DFT results

We ran revPBE on MoRe3 (P63/mmc) and found that its density of states within about 0.2 eV of the Fermi level is 1.046 states/eV per atom.
When CdIn2S4 (Fd-3m) is calculated with DFT (r2SCAN) (remark: doubtful: it includes the strain energy of another functional's geometry), the energy of formation is -0.84 eV per atom.
When ordered Sb2S1.5Te1.5 (C2/m) is calculated with PBE+D3(BJ), the lattice constant a is 20.13 Å, the lattice constant b is 4.073 Å, the lattice constant c is 6.906 Å, the density is 5.683 g/cm³, the mean distance to the nearest neighbour is 2.770 Å and the β of the conventional cell is 94.47 °.
When TaScSn2O6 (P4/mmm) is calculated with DFT (PBEsol) (remark: doubtful: it includes the strain energy of another functional's geometry), the energy of formation is -2.42 eV per atom.